First-principles data

With DFT-PBEsol, we obtain for Ca hopping between interstitial positions in bixbyite Y2O3 (path: the lowest for long-range travel, charge +2) (remark: not checked against measurements) an E_m of 1.56 eV, an activation volume for migration (positive when the barrier increases with pressure) of 5.6 Å3, a biaxial strain sensitivity of the activation energy for migration, (001) plane, tension positive, signed minimum over orientations of -171 meV/%, a strain derivative of the migration barrier for biaxial strain in the (001) plane (tensile positive), maximum over orientations of 25 meV/%, a smallest signed change in migration barrier per unit tensile strain over all orientations, uniaxial stress along [110] of -143 meV/% and a maximum strain derivative of the migration barrier over orientations, uniaxial stress along [110] (tensile strain positive) of 58 meV/%.

With binary-encounter-Bethe (BEB) theory on G0W0 levels//ωB97X-D3(BJ), we obtain for gaseous (CH2SiH2)2 (name: 1,3-disilacyclobutane) (remark: not checked against measurements) a Maxwellian electron-impact ionization rate coefficient at T_e = 2 eV of 3.6e-16 m³/s, a Maxwellian electron-impact ionization rate coefficient at T_e = 3 eV of 3.1e-15 m³/s, a Maxwellian electron-impact ionization rate coefficient at T_e = 5 eV of 2.1e-14 m³/s and a Maxwellian electron-impact ionization rate coefficient at T_e = 10 eV of 1.1e-13 m³/s.

With DFT-r2SCAN, we obtain for substitutional N_O near the interface of SiO2 on a Si3N4 substrate (1.4 Å from interface 2 in a-SiO2, coordinated by 2 Si) (remark: one site in one model; one charge is only metastable; the same calculation in HSE06 missed its lab check) a +1/0 trap level above the valence band edge of amorphous Si3N4 of -0.61 eV.

With PBEsol ΔSCF on r2SCAN+rVV10 geometries, we obtain for a C atom (in C4H10Al; bonded to 3 H and C; one of 2 alike) of reacted AlEt3 (split into C4H10AlF (with F from the slab, on F) and C2H5 (on Si)) on β-Si3N4(0001) with 6.0 F and 6.0 NH per nm² (coverage 0.67 per nm²) (remark: its lab check passed, but had no case like this; other products may be lower) a C 1s core-level binding energy (CLBE, from the surface's pre-adsorption vacuum level, aligned to one measured peak) of 289.84 eV.

Calculations on a Re substitutional on Mg in tetragonal Mg1 Se2 Zn1 [P-4m2] (atomically ordered alloy) with r2SCAN+rVV10 with HSE06 band edges yield a ZPL (e⁻ capture at q = +2) of 1.98 eV, a d_FC (electron capture, initial charge state +2) of 0.24 eV, a mean energy of the phonons coupled to electron capture by a center of charge +2 of 27 meV, a lower bound on the Huang–Rhys factor S for electron capture in charge state +2 of 9.0, a classical barrier height E_b for radiationless electron capture at defect charge +2 of 3.06 eV and a FWHM at room temperature of the luminescence from electron capture by a centre of charge +2 of 0.28 eV.

With r2SCAN ΔSCF on r2SCAN+rVV10 geometries, we obtain for a C atom (in a molecule with no bond to the surface; bonded to 3 H and O) of intact adsorbed SiMe3(OMe) on dimerized Si(100) (2×1) fully covered by OH/H pairs, one per dimer, with the OH groups in line along one side of the row (at a coverage of 0.85/nm²) (remark: not checked against measurements; the surface is metastable, as it has a lower form) a ΔBE(C 1s) referenced to C with 3 H neighbors and one O neighbor in gaseous SiMe3(OMe) of -0.30 eV, an initial-state part of the C 1s shift (relative to C bonded to 3 H and O in gaseous SiMe3(OMe)) of 0.98 eV and a final-state (screening) part of the C 1s shift (relative to C bonded to 3 H and O in gaseous SiMe3(OMe)) of -1.28 eV.

Calculations on Ti on Hf's site next to interstitial H in HfO2 [Pca21] (charge -2, spin 1/2, about C1 symmetry, nucleus: Hf with 7 O at 2.05 to 2.22 Å, 3.4 Å from the atom with the most spin) with r2SCAN on HSE06 geometries (remark: the electron may be partly the host's own) yield a net spin within the atom's Voronoi cell of 0.002 electrons.

With r2SCAN+rVV10 on rev-vdW-DF2 geometries, we obtain for an ordered monolayer of the carboxylic acid C5H10O2 (R-COOH → RCOO* + ½ H2, R = butyl) on adsorbate-free ZrN(100) (2-molecule cell, 3.82 molecules/nm²) (remark: this kind of calculation missed its lab check; such changes were mostly too negative) a ΔWF upon coating of 0.27 eV.

With optB88-vdW//rev-vdW-DF2, we obtain for MoF6* → MoF5* + F* on Mo(321) precovered with 7.2 CO/nm² (1.11 nm² of surface per periodic cell) (remark: the same calculation in rev-vdW-DF2 missed its lab check on clean surfaces' barriers; the layer rearranges into a higher form than its reference, and a lower one may exist; an adsorbed state may be short-lived) an activation energy from the adsorbed reactant of 0.15 eV.

Calculations on an I atom (bonded to Si, and to Al of the surface) of intact adsorbed SiH2I2 on pristine AlN (10-10) facet (at a coverage of 1.08/nm²) with r2SCAN on r2SCAN+rVV10 geometries (remark: at best metastable, as a reacted form is lower) yield an I Bader charge (ground state) of -0.65 e, a Bader charge of I with the core hole (hole charge included) of 0.03 e and a Bader electrons gained by the adsorbate upon core-hole creation (overestimates the charge transfer) of 0.20.

Calculations on an ordered monolayer of the amine C10H6F17N (R-NH2 → RNH2*, R = 1H,1H,2H,2H-perfluorodecyl) on bare Al(111) with BEEF-vdW on rev-vdW-DF2 geometries (remark: not checked against measurements; a thicker slab binds a little more weakly; a small difference, which magnifies errors) yield a grafting energy per additional molecule between grafting densities of 2.42 and 2.90 nm⁻² (negative = favourable) of -0.2 eV and a grafting energy per additional molecule between grafting densities of 2.90 and 3.63 nm⁻² (negative = favourable) of -2.2 eV.

With LC-ωPBE-D3(BJ)/SMD//B3LYP-D4, we obtain for the Si-H cleavage reaction between the NH2O⁻ anion and SiGe in aqueous media (cluster model: Si(GeH3)3-H) (3 additional explicit water molecules, 1 M etchant, associative mechanism) (remark: this method missed its lab check) a relative Gibbs energy of the pre-reactive complex (25 °C, separated reactants as zero) of 28.1 kJ/mol, a Gibbs energy of the addition intermediate at 25 °C measured from the isolated reactants of 16.4 kJ/mol, a ΔG_TS2 (Si-H breaking + H transfer, T = 25 °C, relative to the free reactants) of 77.4 kJ/mol and a G_rel of the product complex (25 °C, reference: infinitely separated reactants) of -24.5 kJ/mol.

Calculations on a Zn atom (neighbours O at 1.93, 2.02, 2.02 and 2.27 Å; H at 1.88 Å; nearest metal Zn at 2.96 Å; 1.88 Å from the defect) at an O vacancy with one H 2.3 Å away (charge 0; as H on metal; the missing O was bonded to 1 Ga and 2 Zn; the metals nearest to the vacant site are Ga at 1.6 Å, Zn at 2.0 Å, Zn at 2.7 Å, Ga at 3.0 Å and Ga at 3.7 Å) in amorphous InGaZnO4 of low density (5.53 g/cm³) with HSE06 on r2SCAN geometries (remark: a learned potential made the glass; the structure isn't a minimum in HSE06; it may ionize in a larger cell; this form is never the stable one in HSE06) yield a s-channel spin population in the atom's projector augmented-wave sphere of 0.004 electrons, a p component of the local spin magnetization in the PAW sphere of 0.010 electrons and a spin-up minus spin-down d occupation in the atom's PAW sphere of 0.009 electrons.

Calculations on one He atom on free-standing monolayer 1H-MoS2 with a vacancy of one Mo and all its six S neighbours with r2SCAN+rVV10 (remark: r2SCAN+rVV10 missed its lab check on the few such cases measured; the empty opening is metastable) yield an energy at the translocation transition state relative to the isolated gas species and membrane of 0.42 eV and a translocation barrier measured from the physisorption minimum of 0.44 eV.

With rev-vdW-DF2//r2SCAN+rVV10, we obtain for the ligand transfer F* + AlCl3 → Cl* + AlFCl2, which hands Cl to a top Si atom (originally bonded to 3 O and 1 F) on amorphous SiO2 surface with an F coverage of 4.1 nm⁻² (simulation cell with a 1.45 nm² cross-section parallel to the surface) (remark: not checked against measurements; one patch of a glass that a learned potential made; the surface is metastable, as it has a lower form) an adsorption energy of the unreacted molecule (negative = exothermic) of -0.71 eV, an E_rxn, isolated reactants to isolated products of 0.28 eV, an energy of the adsorbed product state with respect to the separated reactants of -0.51 eV and a desorption energy of the volatile product of 0.79 eV.

Calculations on the etch step *Cu + *OH + HBr(g) → *Cu-Br + H2O(g) (HBr turning OH into H2O; once the site has reacted with 1 HBr) on clean (111) facet of Cu2O (computational cell spanning 1.24 nm² in the surface plane) with HSE06-D3(BJ)//r2SCAN+rVV10 (remark: the saddle covers only a later part of the step; the surface is metastable, as it has a lower form) yield a computed transition-state bandgap of the thin slab with surface states of 2.02 eV.

Calculations on cyclo[CH(SiCl3)CHCHCHCH](ads) on Ti5Si3(0001), Si/Ti-terminated with r2SCAN+rVV10//rev-vdW-DF2 (remark: the same calculation in rev-vdW-DF2 missed its lab check; run without spin, with rev-vdW-DF2's change with spin added; the program warned about an electronic state) yield an adsorption energy E_ads (negative = bound) of -2.38 eV and a reaction energy of formation from gaseous HCl, SiH4, CH4 and H2 of 1.70 eV.

With LC-ωPBE-D3(BJ)/SMD//B3LYP-D4, we obtain for the aqueous cleavage of the In-P bond of In(OH)2(H2O)-PH2 (a cluster model of InP) by water (3 further explicit waters, in pure water, hydrolysis) (remark: this method missed its lab check; the change with temperature is unreliable; the metal has fewer neighbors than in many solids, so may react far more easily than its film; the metal may hold too few waters; ωB97M-V's barriers on metals are below measured ones) a log10 of the reaction rate per bond in 1/s from the Eyring equation for pure water at 80 °C of 0.8 and a log10 of the reaction rate per bond in 1/s from the Eyring equation for pure water at 160 °C of 1.3.

Calculations on HI adsorbed on Rh(111) precovered with 1.9 (MeCp) per nm² (1.57 nm² cell) with r2SCAN+rVV10//rev-vdW-DF2 (remark: the same calculation in rev-vdW-DF2 missed its lab check on clean surfaces; a bond is so stretched that an adsorbate may be little more than its pieces; includes a transfer of charge that depends on the cell, and is probably overstated; the slab's lower magnetic state isn't used) yield an adsorption energy E_ads (negative = bound) of -0.87 eV.

With DD-r2SCAN, we obtain for the Ge–vacancy complex (Ge_Si–V_Si) in 4H-SiC (both defect sites at hexagonal (h) Si positions, net magnetization 2 μB in charge state 0 and 3 μB in charge state -1, with charge state 0 in a metastable structure) (remark: the same atoms are lower as another defect; may be a broken-symmetry spin state; the pair isn't bound at some charges; such values missed their lab check) a lattice relaxation energy in charge state 0, starting from the relaxed structure of charge state -1 of 0.24 eV, a Huang-Rhys parameter for charge state 0, from the relaxed geometry of charge state -1 of 3.5, a ħΩ (charge 0, 0/-1 configuration coordinate) of 54 meV, a lattice relaxation energy in charge state -1, starting from the relaxed structure of charge state 0 of 0.24 eV, a Huang-Rhys parameter for charge state -1, from the relaxed geometry of charge state 0 of 3.5 and a ħΩ (charge -1, 0/-1 configuration coordinate) of 54 meV.

Calculations on gaseous RhCp(PMe3) (name: (cyclopentadienyl)(trimethylphosphine)rhodium) with binary-encounter-Bethe (BEB) theory on G0W0 levels//ωB97X-D3(BJ) (remark: not checked against measurements; a ground state's spin is unsure) yield a maximum of the total ionization cross section σ_ion(E) for electron collisions of 35.2 Å² and a peak position of the electron-impact ionization cross section of 68 eV.

Calculations on an ordered monolayer of the sulfonic acid C6H6O3S (R-SO3H → RSO3* + H*, R = phenyl, H* on a surface anion) on clean wurtzite ZnO(10-10) (2-molecule cell, 3.98 molecules/nm²) with rev-vdW-DF2 (remark: not checked against measurements) yield an average reaction energy per adsorbate (uncoated surface and gas as reference, negative = favourable) of -2.68 eV and a SAM formation energy per area vs the unfunctionalized surface and gas-phase precursor (favorable when negative) of -10.7 eV/nm².

With RPBE//rev-vdW-DF2, we obtain for the reaction CH3OH* → CH3O* + H* on Ir(211) precovered with 1.6 (EtCp) per nm² (1.82 nm² cell) an activation energy from the adsorbed reactant of 0.44 eV and an activation barrier for the back reaction starting from separately adsorbed products of 1.16 eV.

Calculations on a normal Al-Sn bond close to the amorphous Al2O3/SnO(001) interface (0.7 Å into the SnO from interface 1, total charge 0, reaction: Al-Sn + HF → Al-F + H-Sn) with HSE06+D3(BJ) (remark: one path at one site in one model; may include a change elsewhere in the stack; the end differs between HSE06 and r2SCAN; not checked against measurements) yield a relative energy of the final state (zero: separated neutral site and HF gas molecule) of -0.69 eV.